| Compound | System | Theory | Remark | Result |
|---|---|---|---|---|
| α-cristobalite SiO2(101) with a single-silanol density of 4.9 nm⁻² | reaction O-TaCl4* + H → O-TaCl3* + HCl (ligand's removal by a hydrogen atom; following O-H* + TaCl5 → O-TaCl4* + HCl; the grafted Ta is bonded to one O and one OH of the surface), 1.63 nm² cell | r2SCAN+rVV10 | - | top of the slab's occupied states referenced to vacuum before the step -7.97 eV; pre-reaction slab LUMO (vs. vacuum) -4.62 eV; outward dipole moment of the cell at the transition state relative to the unreacted surface 0.02 e Å |
| bare Si(100), with buckled dimers (p(2×2)) | reaction GaMe3 → GaMe2* + Me* (dissociative adsorption), 1.18 nm² cell | r2SCAN+rVV10 | its k-points omit Γ, so the gap may be too wide | top of the slab's occupied states referenced to vacuum before the step -5.34 eV; pre-reaction slab LUMO (vs. vacuum) -4.90 eV |